[r2SCAN molecular dynamics] initially bare Cu(111), then modified (added H: 4.6 per nm²), recoil ejection of CuH from the surface, kick along the outward normal to the group CuH as a whole with ligands that it shared with its neighbours, which has 9 Cu-Cu, 1 Cu-H and 2 H-Cu bonds to the surface and whose Cu lies 0.91 Å below the highest atom, 0.66 nm² cell at 0 K, one trajectory after a recoil of 5.276 eV: maximum restoring force on CuH = 2.28 eV/Å, vertical displacement of CuH at maximum force = 1.93 angstrom, polar emission angle of CuH on clearing the surface = 10 °, in-plane COM kinetic energy of the outgoing CuH as it escapes the surface = 0.01 eV, internal (rotational + vibrational) kinetic energy of the ejected CuH as it comes clear = 0.16 eV, E_k(slab) when the CuH gets clear of the surface = 0.31 eV